First-principles data

rev-vdW-DF2 gives Al(acac)Cl2 adsorbed on Al-terminated Ni2Al3(10-11) (acac: acetylacetonate) a longest C-O bond length in the adsorbate of 1.49 Å and a longest Al-Cl bond length in the adsorbate of 2.51 Å.